{"compound": "Rb4Re2O9", "space_group": "P1", "system": "gap: G0W0, wavelength: 470, thickness: 500", "method": "r²SCAN with independent particles and G0W0's gap, at 470 nm", "n at 470 nm (for ħω < direct Eg)": 1.76, "birefringence Δn at 470 nm for a photon energy below the direct gap": 0.091}